Calculated properties

When InAg2Sb in P-6m2 is calculated with optB88-vdW, the enthalpy of formation is 0.1 eV per atom. When Li2F in P-3m1 is calculated with PET-MAD-S 1.6 (machine-learned potential), the enthalpy of formation is -2.0 eV per atom. When MoTaC2 in R3m is calculated with optB88-vdW (remark: doubtful: it includes the strain energy of another functional's geometry), the enthalpy of formation is 0.1 eV per atom. We ran DFT (r2SCAN) on RuAl in P-6m2 and found that its enthalpy of formation is -0.5 eV per atom. Experimentally, RuAl (Pm-3m) has a formation enthalpy of -120 kJ/mol.